Computed values

At the DFT (PBE) level, P substituting for O (site 2 of 2) in CaCo4O8 (space group R-3m) (1 in 16) shows a density of states within about 0.4 eV of the Fermi level of 0.586 states/eV per atom, a spin polarisation near the Fermi level of -26.42 %, a net spin moment of the cell of 2.43 μB and a largest spin moment on one atom of 0.374 μB. According to DFT-LDA, a neutral native C interstitial in hexagonal ScBC (space group P6_3/mmc, #194) (supercell size: 24 atoms) has a density of states within about 0.4 eV of the Fermi level of 0.199 states/eV per atom. According to optB88-vdW, a substitutional Pb impurity at the Li site (site 2 of 2) in rhombohedral Li2CdSiGe2 (space group R3m, #160) (site fraction 1/8) has a density of states within about 0.4 eV of the Fermi level of 0.271 states/eV per atom. According to DFT (PBEsol), a substitutional Cu impurity at the Fe site in tetragonal FeCo2Ni (space group P4/mmm, #123) (Cu doping level: 12.5%) has a density of states within about 0.4 eV of the Fermi level of 1.038 states/eV per atom, a spin polarisation near the Fermi level of -46.63 %, a net spin moment of the cell of 47.89 μB and a largest spin moment on one atom of 2.582 μB. At the WC level, a neutral vacancy on the Mo sublattice in C15 ZrMo2 (space group Fd-3m, #227) (supercell size: 24 atoms) shows a density of states within about 0.4 eV of the Fermi level of 0.883 states/eV per atom. According to rev-vdW-DF2, a substitutional O impurity at the N site in WC-type NbN (site fraction 1/18) has a density of states within about 0.4 eV of the Fermi level of 0.093 states/eV per atom. According to DFT (PBEsol), Si substituting for Al in B2 IrAl (space group Pm-3m) (1 in 16) (remark: doubtful) has a density of states within about 0.4 eV of the Fermi level of 0.343 states/eV per atom. At the DFT (PBEsol) level, CuSi2P3 (space group P3m1) shows a density of states within about 0.4 eV of the Fermi level of 0.364 states/eV per atom. According to TPSS, a substitutional Sb impurity at the Si site (3-fold site) in rhombohedral Si2CGe (space group R3m, #160) (Sb doping level: 25%) has a density of states within about 0.4 eV of the Fermi level of 0.243 states/eV per atom. According to r2SCAN meta-GGA, Sb substituting for Sn in MoSn3S8 (space group R-3m) (1 in 6) has a density of states within about 0.4 eV of the Fermi level of 0.393 states/eV per atom. According to DFT (PBEsol), substitutional Ni in face-centered cubic Ru (site fraction 1/27) has a density of states within about 0.4 eV of the Fermi level of 1.008 states/eV per atom. At the r2SCAN meta-GGA level, a neutral Ni-on-Ir antisite in Ni3IrGe2Si2 (space group I4mm) (32-atom cell) shows a density of states within about 0.4 eV of the Fermi level of 0.210 states/eV per atom.